Simulation summary

Rh-Co compound Rh₃Co₇ (space group Amm2), (110) surface, 7.8 Å film by r²SCAN → specific surface energy 2.34 J/m²
Pd-Ag-Ga compound Pd₂AgGa (space group P4/mmm), (110) surface, 8.2 Å film by PET-OMat-S (machine-learned potential) → specific surface energy 1.00 J/m²
Rb₅H₃Cl₂ (010) surface (space group C2/m), 8.7 Å film by HSE (remark: doubtful: the cells may differ in a second way, such as a distortion that only some of them made, so their differences needn't come from the stated change) → specific surface energy 0.19 J/m²
Ca-Au-Ag compound Ca₆AuAg (space group I4/mmm), (100) surface, 10.4 Å film by PET-OMAD-S (machine-learned potential) → specific surface energy 0.49 J/m²
Au5Ag (space group Cmmm), (100) surface, 12.4 Å film by SOGGA (remark: doubtful: it includes the strain energy of another functional's geometry) → specific surface energy 1.29 J/m²
Sr2MgBi2 (space group Cmc21), (100) surface, 4.9 Å film by PET-MAD-S 1.6 (machine-learned potential) → specific surface energy 0.66 J/m²
ordered W₀.₆Mo₀.₄ (010) surface (space group Fmmm), 8.9 Å film by EAM (force field) → specific surface energy 2.41 J/m²
GaS (gallium sulfide) (space group Pnnm), (100) surface, 10.4 Å film by HISS (remark: doubtful: it includes the strain energy of another functional's geometry) → specific surface energy 0.21 J/m²